Computed values

With LDA, we obtain for substitutional chromium on the tantalum site in Ta2GaC MAX phase in P63/mmc (on 1 of 16 sublattice sites) (remark: doubtful: it includes the strain energy of another functional's geometry) a substitution energy of 1.18 eV.